{"formula": "Al16 As1 Au7", "sg": "Fm-3m", "case": "hydrogen in an interstitial position (H_i)", "xc": "r2SCAN meta-GGA", "binding energy of an extra hydrogen atom to the host lattice [eV]": -0.67, "volume occupied by a single inserted H atom [Å^3]": 6.8, "change in total magnetic moment of the cell on adding one H atom [μ_B]": 0.00}
{"formula": "Au1 Nb1 Ru1", "sg": "Pmma", "xc": "r2SCAN meta-GGA", "compression modulus [GPa]": 194}
{"formula": "Ba1 O11 P2 Ta2", "sg": "R-3m", "xc": "HSE06 hybrid DFT", "calculated E_g [eV]": 4.35}
{"formula": "Cd2RuCl6", "sg": "C2/m", "xc": "G0W0 with spin-orbit coupling", "calculated E_g [eV]": 3.23}